| Formula | Case | Theory | Remark | net Cu deposition per ALD cycle at 100 °C [atoms/nm²] | net Cu deposition per ALD cycle at 200 °C [atoms/nm²] | net Cu deposition per ALD cycle at 300 °C [atoms/nm²] |
|---|---|---|---|---|---|---|
| thermal ALD of Cu on Cu(111) with [Cu(iPr-amd)]2 as precursor and CH₃CH(CH₃)OH as co-reactant | doses: 10 Pa for 2 s then 100 Pa for 10 s, with 5 s purges, iPr-amd: N,N'-diisopropylacetamidinate | a mean-field microkinetic model on rev-vdW-DF2 (worse than guessing on published processes) | this model missed its lab check; the precursor already loosens a ligand as it lands; the model has no sink for the precursor's carbon, so any that stays limits growth; unlimited, CVD-like growth from an endless supply of gas | 9.0 | 250 | 4300 |